DFT results

Compound, Symmetry, Theory, Result
Mg₂TiNbO₅N, P-1, r2SCAN, calculated density 4.37 g/cm^3; ΔE vs. competing phases 40 meV atom⁻¹; cohesive energy Ec 6.13 eV atom⁻¹
YRhTiO5, C2/c, r2SCAN, volume per atom 12 Å3/atom